Simulation summary

We ran r2SCAN meta-GGA on Rh2CrSb (I4/mmm) and found that its volume is 15.2 Å³/atom. When RbYScBr6 (P-31c) is calculated with r²SCAN+rVV10, the nearest neighbours (Sc–Br) is 2.75 Å, the nearest neighbours (Y–Br) is 2.80 Å and the nearest neighbours (Rb–Br) is 3.36 Å. When Ca3IrIn3Ge2 (P-62m) is calculated with r2SCAN meta-GGA, the calculated band gap is 0.00 eV. When ZnIn4Ga (I422) is calculated with r2SCAN meta-GGA, the field gradient Vzz (Zn) is -0.75 ×10²¹ V/m², the field gradient's asymmetry (Zn) is 0.00, the quadrupole coupling size (Zn) is 2.20 MHz, the highest NQR line (Zn) is 0.660 MHz, the field gradient Vzz (In) is 1.42 ×10²¹ V/m² and the field gradient's asymmetry (In) is 0.72. We ran r2SCAN meta-GGA on GdVOSe2 (C2/m) and found that its volume is 18.2 Å³/atom. When Y6Pt5Ag (Immm) is calculated with r2SCAN meta-GGA, the unscreened plasma energy of free electrons is 5.37 eV, the least unscreened plasma energy over polarisations is 4.93 eV, the lowest plasmon is 10.84 eV, the plasmonic quality −ε1/ε2 at 633 nm is 0.48, the sunlight absorbed by an opaque piece is 39 % and the daylight through a 10 nm film is 48 %. When TaNi6Al (P4/mmm) is calculated with r2SCAN meta-GGA (remark: metallic, and in good metals electrons carry most of the heat), the bulk over shear modulus is 1.95, the longitudinal sound speed is 6.07 km/s, the transverse sound speed is 3.35 km/s, the mean sound speed is 3.73 km/s, the Debye temperature is 493 K and the minimum lattice thermal conductivity is 1.4 W/(m K). When TiRhPdGa (I-4m2) is calculated with r2SCAN meta-GGA, the mean Bader charge (Ti) is 1.49 e, the mean Bader charge (Rh) is -0.93 e, the mean Bader charge (Pd) is -0.79 e and the mean Bader charge (Ga) is 0.23 e.